Calculated properties

Formula & Symmetry & Case & Theory & Remark & Result \\
\hline
Co$_{3}$Pt$_{2}$Cu$_{3}$ & #115 & +2.25% strain applied along the [001] axis & DFT-PBE & - & D(E) averaged from about 0.2 eV below to about 0.2 eV above E$_{F}$ 1.046 states/eV per atom; spin polarization around the Fermi energy -62.90 %; maximum local spin moment 1.774 μ_B \\
SnSiO$_{4}$ & #65 & -1.5% (001) biaxial strain & DFT-HSE06 & - & calculated smallest valence-to-conduction band gap at the same k-point 4.293 eV \\
CuAg$_{2}$TeS$_{3}$Cl & #8 & - & PBEsol0 & - & calculated smallest valence-to-conduction band gap at the same k-point 2.501 eV \\
InAlSb2 & R3m & +4.5% shear strain between [11-20] and [0001] & PET-OMat-S (machine-learned potential) & without LO-TO splitting & highest-frequency Γ mode without LO–TO splitting 294 1/cm \\